First-principles data

Ga4TeSeS2 (space group P3m1) by PBEsol+D3(BJ) -> calculated E_g^dir 0.163 eV
simple cubic bismuth by WC -> average DOS within approximately ±0.2 eV of the Fermi level 0.578 states/eV per atom, avg. Fermi velocity v_F 16.29 10⁵ m/s